revPBE gives ordered Sn0.5625Si0.4375 (#35) (remark: doubtful: it includes the strain energy of another functional's geometry) an enthalpy of formation of 0.17 eV per atom.
r²SCAN gives indium(III) antimonide (InSb) a theoretical ε(lowest unoccupied) − ε(highest occupied) of 0.000 eV.
GGA-PBEsol gives Sn on the Al site in barium aluminum tantalate (Ba2AlTaO6) (#123) (1 of 4 replaced) a lattice parameter a of 4.032 Å, a c-axis length of 8.032 Å, an average nearest-neighbor distance at the 6-coordinate dopant site of 2.082 Å and a relative change in volume per atom of 1.767 %.
MACE-MPA-0 (machine-learned potential) predicts that thortveitite-type indium disilicate (110) (thickness t = 10.3 Å) has an E_surf of 0.79 J/m2.
GGA-PBE predicts that In3PAsSb (100) (#44) (thickness t = 4.4 Å) has an ionisation energy of 4.76 eV.
r²SCAN gives a neutral vanadium-on-Ta antisite (site 1 of 2) in Ta2NbVN4 (#8) (24 atoms per supercell, pure elements as reference) (remark: doubtful: it includes the strain energy of another functional's geometry) an energy of formation of 0.31 eV.
r²SCAN predicts that Ag4Zn2Si2S7O (P1) has an average S nearest-neighbor distance of 2.139 Å.
HSE06@PBE gives the (100) surface of GaAlP2 (P-4m2) (17.5 Å film) an ionisation energy of 5.97 eV.
PBE+D3(BJ) gives a neutral S vacancy defect in a sheet of H2Al2SO3 (32 atoms per supercell, pure elements as reference) (remark: doubtful: it includes the strain energy of another functional's geometry) an energy of formation of 0.51 eV.
Experimentally, bulk SiO2 (quartz, P3121) has a band gap of 9.0 eV (approximate). HSE06@PBE gives the (0001) surface of alpha-quartz SiO2 (P3221) (12.7 Å film) a theoretical band gap of 5.80 eV.
BLYP gives the (101) surface of dimanganese boride (Mn2B) (#140) (thickness t = 6.4 Å) (remark: doubtful) a WF of 3.91 eV.
SCAN predicts that a neutral Cl vacancy defect in β-zirconium nitride chloride (24 atoms per supercell, pure elements as reference) (remark: doubtful: it includes the strain energy of another functional's geometry) has an energy of formation of 3.94 eV.
GGA-PBEsol gives the (010) surface of Ta2VC3 (Immm) (6.5 Å film) a theoretical band gap of 0.00 eV.
vdW-DF predicts that AlBN2 (11-20) (#156) (thickness t = 7.2 Å) has an ionisation energy of 5.06 eV.
LDA predicts that a thin film exposing the (110) face of V2CB (roughly 8 Å in thickness, a {100} face of the cubic parent, outermost vanadium substituted with titanium) has a near-Fermi-level density of states (DOS, window half-width ≈ 0.2 eV) of 0.337 states/eV per atom.
GGA-PBEsol gives Pt4Pd (#12) an average volume per atom of 14.9 Å³ per atom.
r2SCAN+SOC predicts that a neutral Ti vacancy (site 1 of 7) in HfTi7Si8 (Pm) (32-atom cell, from the pure elements) (remark: doubtful: it includes the strain energy of another functional's geometry) has an energy of formation of 3.52 eV.
rev-vdW-DF2 gives a 2D slab of NbWS4 (#6) (2 monolayers) a near-Fermi-level density of states (DOS, window half-width ≈ 0.2 eV) of 0.468 states/eV per atom.
vdW-DF2 predicts that a neutral Ge vacancy defect in ordered MgGe0.5Si0.5O3 (#146) (calculated in a cell of 40 atoms) has a net μ_spin per cell of 4 μB and a maximum local spin moment of 0.578 μB.
r²SCAN gives B19 WIr (001) (thickness t = 4.9 Å) a WF of 5.17 eV.
r²SCAN predicts that BaCdPF (100) (#129) (thickness t = 6.6 Å) has an ionisation energy of 3.77 eV.
r2SCAN+D3(BJ) gives a sheet of TiPtSe2Te2 (Pm) (1 layer) a near-Fermi-level density of states (DOS, window half-width ≈ 0.2 eV) of 0.257 states/eV per atom.
r²SCAN predicts that a 2D slab of Na2ReI4Br2 (remark: doubtful: it includes the strain energy of another functional's geometry) has an enthalpy of formation of -0.94 eV per atom.
r²SCAN gives a (100) film of VO2 (about 9 Å thick, with Se for the outermost O) a near-Fermi-level density of states (DOS, window half-width ≈ 0.2 eV) of 0.303 states/eV per atom, a spin polarisation near the Fermi level of 84.15 % and a maximum local spin moment of 1.210 μB.
GGA-PBE predicts that TiCrN2 (#123) has a lattice parameter a of 2.975 Å and a c-axis length of 4.181 Å.
PET-OMat-S (machine-learned potential) predicts that lutetium chromite (LuCrO3) (#62) (remark: not the ground state) has an average volume per atom of 11.0 Å³ per atom.
LDA predicts that a 2D slab of ordered WTe0.75S1.25 has a near-Fermi-level density of states (DOS, window half-width ≈ 0.4 eV) of 0.238 states/eV per atom.
EAM (force field) predicts that FeCo2Ni3 (110) (#99) (thickness t = 3.5 Å) has an E_surf of 1.93 J/m2.
PET-OMat-S+D3(BJ) (machine-learned potential) gives La substituting for Sr in Sr2HfZrO6 (I4/m) (1 in 6) a ΔE_sub of -0.08 eV.
MACE-MPA-0 (machine-learned potential) gives CaMn2Ge2 (100) (#139) (thickness t = 7.9 Å) an E_surf of 1.23 J/m2.
MACE-MPA-0 (machine-learned potential) predicts that ordered Al0.25In0.75Sb0.25As0.75 (#160) has an enthalpy of formation of -0.24 eV per atom.
TPSS predicts that C on the N site in zinc-blende gallium(III) nitride (#216) (1 of 16 replaced) (remark: doubtful: it includes the strain energy of another functional's geometry) has a ΔE_sub of 3.21 eV.